Calculated properties

* the reaction SiCl2N(C(CH3)(NCH3))(CH3)* → Me-amd* + SiCl2* on Co/Si-terminated CoSi2(110), Me-amd: N,N'-dimethylacetamidinate: rev-vdW-DF2 N-Si bond length in the transition state (breaking bond) 2.43 angstrom, transition-state imaginary-mode wavenumber with immobile slab atoms, sign dropped 130 1/cm, Bader charge on the adsorbate in the transition state (net) -0.42 e, ZPE correction to Ea,fwd -0.01 eV